Simulation summary

PbCdSn2Te4 (space group P2/m), neutral Cd-on-Pb antisite, 32-atom cell by HSE06 => calculated electronic gap between occupied and empty levels 0.030 eV